Computed values

RPBE gives Al transport along the (10-12)/[1-210] symmetric tilt grain boundary in hexagonal close-packed Ru (remark: the same calculation in r2SCAN missed its lab check; may depend on the cell's width) an energy barrier for Al interstitial or interstitialcy migration along [10-1-1] of 1.45 eV.